Simulation summary

Q: What does r2SCAN give for monoclinic NbNi₂Pt₂ [C2/c]?
A: The colour parameter L* is 83, the CIELAB a* is 0.00, the CIE b* is 1 and the CIELAB chroma is 1.

Q: What does r²SCAN+U give for monoclinic Na₂TiF₅ [P2₁/c]?
A: The atomic volume is 13.1 Å³ per atom.

Task: estimate the r²SCAN+rVV10 result for Y5TeSe5 [C2/m].
Answer: average Y Bader charge 1.78 e, average Te Bader charge -1.59 e and average Se Bader charge -1.46 e

Task: estimate the r2SCAN result for triclinic Ge₇Si₉ [P1].
Answer: atomic volume 21.2 Å³ per atom

Q: What does r2SCAN give for tetragonal LaNiAs [I4₁md]?
A: The unscreened Drude plasma energy is 1.87 eV, the lowest of the three principal unscreened plasma energies is 1.46 eV, the lowest plasmon excitation energy is 14.02 eV, the solar absorptance of an opaque sample is 54 %, the T_vis of a 10 nm film is 33 % and the spectral extent of optical hyperbolicity is 0.00 eV.

Task: estimate the r²SCAN+U result for Ba3Np2PuO9 [P-3m1].
Answer: atomic volume 17.4 Å³ per atom

Q: What does r2SCAN give for HoNi2B2C [I4/mmm]?
A: The electronic density of states at the Fermi level N(E_F) is 0.54 per eV per atom.

Task: estimate the r2SCAN result for monoclinic BaCaCoN₂ [C2/m].
Answer: elastic stiffness constant C11 129 GPa, elastic stiffness constant C12 31.8 GPa, elastic stiffness constant C13 24.0 GPa, elastic stiffness constant C22 115 GPa, elastic stiffness constant C23 53.2 GPa and elastic stiffness constant C33 74.0 GPa

Task: estimate the r²SCAN+rVV10 shifted to the HSE06 gap result for K3ScS3 [C2/m].
Answer: n at 589 nm along the indicatrix axis 30° from the crystallographic c axis 1.87, real part of the refractive index for E ∥ b at 589 nm 1.95 and refractive index at 589 nm in a direction 41° from the a axis 1.96

Q: What does r²SCAN+rVV10 give for triclinic C₂₄H₂₄CuN₆O₈S₂ [P1̄]?
A: The Cu magnetic moment is 0.64 μ_B.

Task: estimate the r2SCAN result for tetragonal V₈Ru [I4/mmm].
Answer: electronic density of states at the Fermi level N(E_F) 1.28 per eV per atom

Task: estimate the r2SCAN result for orthorhombic ScPt₄ [Imma].
Answer: electronic density of states at the Fermi level N(E_F) 0.61 per eV per atom